Simulation summary

Formula  Space group  Case  Method  Result
CaY2Pd  P4/mmm, No. 123  neutral Ca vacancy (V_Ca), 32-atom supercell, elemental reference states  PET-MAD-S 1.6 (machine-learned potential)  defect formation enthalpy ΔH_f 0.94 eV
In3GaAl2N6  R3, No. 146  neutral Al-on-In antisite defect (Al_In), simulation box of 24 atoms  HSE06  computed largest gap near E_F 2.064 eV; computed HOMO-LUMO energy gap ΔE_HL 2.064 eV